compound	symmetry	system	functional	remark	result
Sc5CP2	Pbam	(110) surface, P-terminated, with 2 Sc beneath	r2SCAN	-	WF 3.17 eV
PaCl4 (protactinium(IV) chloride)	I41/amd	neutral chlorine-site vacancy, Cl-rich	r2SCAN+rVV10	-	formation energy 3.43 eV
CoLa2Si	R3m	-	r2SCAN+rVV10	-	net magnetic moment of the monolayer 1 μB per formula unit; out-of-plane distance between a layer's outermost nuclei 3.57 angstrom; layer strain upon isolation from the bulk 0.9 %; d_interlayer (bulk) 7.37 angstrom; minimum interlayer atom–atom distance 4.34 angstrom
TaCsB2O6	Pmn21	-	r2SCAN with HSE06 band edges	only lower bounds	p-type pinning energy E_pin(p) − E_VBM 1.58 eV; n-type doping limit below the CBM 0.21 eV
Zn0.25Mg0.75SiP2	I-42d	statistically disordered mixed crystal	r2SCAN	-	avg. NN spacing (Mg–P) 2.52 angstrom; avg. NN spacing (Zn–P) 2.41 angstrom
SnAg2BaSeS3	P1	lanthanum atom occupying a barium lattice site, in the growth that favours it most	r2SCAN+rVV10 with HSE06 band edges	further charges may be stable	ΔHf (EF = E_VBM + Eg/2) 1.29 eV
Au2Y3	P4/mbm	(110) surface, terminated by half a layer of Y, with Y beneath	r2SCAN	-	WF 3.25 eV
BaGe2O5	Cmce	Al on Ge's site, site 8f at 0 0.17 0.82	HSE06	further charges may be stable	(-/0) acceptor level above the valence band 1.06 eV; (-/0) acceptor level below the conduction band 2.85 eV
CaBi2HfO6	R3	N on O's site, site 9b at 0.01 0.42 0.78	r2SCAN with HSE06 band edges	-	FWHM at 300 K of the luminescence from electron capture by a centre of charge 0 0.57 eV
SrGa2Al2O7	C2/c	random alloy	r2SCAN	-	average volume per atom 13.7 Å3/atom
MgCa2BaSi2O8	P-3	self-trapped hole polaron	r2SCAN	-	E_trap 1.03 eV; trap level above the valence band edge 2.64 eV; energy cost of the lattice distortion 1.61 eV; hopping barrier 0.10 eV
KTP-type KSnO5P	-	antimony atom occupying a tin lattice site, site 4a at 0.25 0.75 0.8	HSE06	-	(-/+) transition level above the valence band 4.08 eV; (-/+) transition level below the conduction band 1.10 eV